Within DFT-PBEsol, Co2Ir2NiAg (Amm2) (spins 120° spiral) (remark: doubtful) is found to have a ΔE with respect to the parallel-spin start of 59.75 meV per Co atom.
Within DFT-PBEsol, Au2MoO4 (Fd-3m) is found to have an electron effective mass m* of 1.00 m0.
Ni3Co4Al (P4/mmm) was studied in MACE-MPA-0 (machine-learned potential), where its Voigt–Reuss–Hill shear modulus equals 86.96 GPa, its polycrystalline Young's modulus (Hill) equals 226.3 GPa, its C11 equals 272.7 GPa, its C12 equals 181.0 GPa, its C13 equals 146.4 GPa and its C33 equals 233.1 GPa.
Within SCAN+rVV10, CdCu₂GeS₃Se (Cm, monoclinic) is found to have an electron effective mass m* of 0.10 m0.